First-principles data

[rVV10] ZrMoSeTe₃ [P3m1, trigonal], P atom occupying a Te lattice site (site 3 of 3), 1/12 substitution: substitution energy E_sub = 0.83 eV
[DFT-r2SCAN] Sc₄C₃ [I-43d, cubic], Sb atom occupying a C lattice site, 1/12 substitution: substitution energy E_sub = 2.52 eV
[DFT-r2SCAN] Heusler FeCo₂Ga, Cr atom occupying a Fe lattice site, 1/8 substitution: substitution energy E_sub = 0.87 eV
[DFT-PBEsol] Mg₂CuGaS₄ [I-42m, tetragonal], Se atom occupying a S lattice site, 1/16 substitution: substitution energy E_sub = 0.43 eV
[DFT-HSE06] Au₉AgIn₂ [P4/mmm, tetragonal], Pd atom occupying an Au lattice site (site 2 of 4), 1/18 substitution (remark: doubtful: it includes the strain energy of another functional's geometry): substitution energy E_sub = -1.00 eV
[DFT-r2SCAN] Ge3Si [P21/m], As substituting for Ge (site 4 of 6), 1 in 24: substitution energy E_sub = 0.52 eV
[SevenNet-l3i5 (machine-learned potential)] Cu11Al [P-62m], Pd substituting for Cu (site 4 of 4), 1 in 33: substitution energy E_sub = -0.34 eV
[DFT-HSE06] rhombohedral perovskite LaCuO₃, Cl atom occupying an O lattice site, 1/24 substitution (remark: doubtful: the cells may differ in a second way, such as a distortion that only some of them made, so their differences needn't come from the stated change): substitution energy E_sub = -0.29 eV